Simulation summary

r²SCAN+rVV10 run on zinc and silicon co-doped AlN, hexagonal BN-like polymorph with planarity enforced, 16.7% and 16.7% of cation sites respectively, clamped to the wurtzite phase's (0001) plane at -3% biaxial strain, one quasi-random Al32Zn8Si8N48 cell finished: effective coordination number of Al = 3.3, mean bond length of Al = 1.786 Å, effective coordination number of Zn = 3.2, mean bond length of Zn = 1.885 Å, effective coordination number of Si = 3.3, mean bond length of Si = 1.676 Å
r²SCAN+rVV10 run on Al₀.₇₅Sc₀.₂₅N in the flat-layer P6_3/mmc-type hexagonal structure (planarity imposed), cation sites 6.25% occupied by Si and 2.08% vacant for charge neutrality, clamped to the wurtzite phase's (0001) plane at +2% biaxial strain, one quasi-random Al32Sc12Si3N48 cell finished: effective coordination number of Al = 3.9, mean bond length of Al = 1.898 Å, effective coordination number of Sc = 4.6, mean bond length of Sc = 2.065 Å, effective coordination number of Si = 3.4, mean bond length of Si = 1.739 Å